Calculated properties

We ran PBEsol on Cr6CoRh intermetallic [Pm-3] (1 + 1 superlattice) and found that its enthalpy of formation is 0.05 eV/atom.
We ran r2SCAN on Ti4CrMoCo2 [P4/mmm] (1 + 1 superlattice) and found that its density of states within about 0.4 eV of the Fermi energy is 0.733 states/eV per atom, its degree of spin polarisation around EF is -21.49 % and its maximum site-projected spin moment is 2.082 μB.